Li2NiAl3 (space group R-3m) by DFT-PBE => ΔEf -0.25 eV atom⁻¹
SrBe2As2 (space group P-3m1, #164) by r2SCAN+rVV10 => ΔEf -0.73 eV atom⁻¹
TiNb2B2 (space group P4/mbm) by DFT-PBE => ΔEf -0.68 eV atom⁻¹
Ir2GaGe (space group P2_1/m, #11) by DFT-PBEsol => ΔEf -0.32 eV atom⁻¹
AgSc2O4H (space group R-3m, #166) by r2SCAN+rVV10 => ΔEf -2.66 eV atom⁻¹
ReSeS (space group F-43m) by r2SCAN+rVV10 => ΔEf -0.57 eV atom⁻¹
TiBi (space group P6_3/mmc, #194) by DFT-r2SCAN => ΔEf -0.22 eV atom⁻¹
Y2SeS2 (space group Immm, #71) by DFT-r2SCAN => ΔEf -2.34 eV atom⁻¹
Y5GaAl2Si7 (space group P-6m2, #187) by DFT-r2SCAN => ΔEf -0.62 eV atom⁻¹
YbPd2Ge2 (space group I4/mmm, #139) by DFT-r2SCAN => ΔEf -0.76 eV atom⁻¹
HfTaNb4 (space group P4/mmm, #123) by DFT-r2SCAN => ΔEf 0.03 eV atom⁻¹
Ca2TiO4 (space group Pbca, #61) by DFT-PBEsol => ΔEf -3.17 eV atom⁻¹
CaAgF3 (space group R-3, #148) by r2SCAN+rVV10 => ΔEf -2.93 eV atom⁻¹
K4Sc2Si2O9 (space group C2, #5) by DFT-r2SCAN => ΔEf -2.84 eV atom⁻¹
SrAuP (space group Pnma, #62) by r2SCAN+rVV10 => ΔEf -0.93 eV atom⁻¹
Al6Si4Sb (space group R-3c) by DFT-PBEsol => ΔEf 0.22 eV atom⁻¹
Li6SrIr3 (space group P-62m) by DFT-r2SCAN => ΔEf -0.09 eV atom⁻¹
LiYSn (space group P63mc) by DFT-HSE06 => ΔEf -0.77 eV atom⁻¹
H2O2 (space group P4_12_12, #92) by DFT-HSE06 => ΔEf -0.52 eV atom⁻¹
TiCuBe2 (space group Fm-3m) by r2SCAN+rVV10 => ΔEf -0.10 eV atom⁻¹
Li2GeS3 (space group C2/m, #12) by DFT-r2SCAN => ΔEf -0.98 eV atom⁻¹
LaBr3(ClO2)2 (space group C2/m) by DFT-r2SCAN => ΔEf -0.82 eV atom⁻¹
NaCa4(BO3)3 (space group Ama2, #40) by DFT-r2SCAN => ΔEf -3.01 eV atom⁻¹
RbBCl4 (space group I4_1/a, #88) by r2SCAN+rVV10 => ΔEf -1.58 eV atom⁻¹ [lab value: RbBCl4 (phase not stated): formation enthalpy -220.7 kcal/mol, or -1.595 eV/atom]
Mg4Rh2ZnSn (space group P4/mmm) by r2SCAN+rVV10 => ΔEf -0.32 eV atom⁻¹
cubic perovskite CsPbF3 by r2SCAN+rVV10 => ΔEf -2.73 eV atom⁻¹
β-TaRu by DFT-r2SCAN => ΔEf -0.33 eV atom⁻¹
Sn2SbSF5 (space group Pm, #6) by DFT-r2SCAN => ΔEf -1.93 eV atom⁻¹
Li4AlH3O2 (space group R-3m) by r2SCAN+D4 => ΔEf -1.50 eV atom⁻¹
Pd4Al3Si (space group R3) by DFT-r2SCAN => ΔEf -0.82 eV atom⁻¹
MgRh2Ga (space group Fm-3m) by DFT-r2SCAN => ΔEf -0.73 eV atom⁻¹
calcite CaCO3 (space group R-3c, #167) by DFT-r2SCAN => ΔEf -2.43 eV atom⁻¹ [lab value: formation enthalpy -1207.6 kJ/mol (298 K)]